DFT results

1. GaAl₅N₆ (R3), C_N defect (site 4 of 4), doped with 4.17% carbon: mBJ net spin moment of the cell 1 μB, largest spin moment on one atom 0.340 μB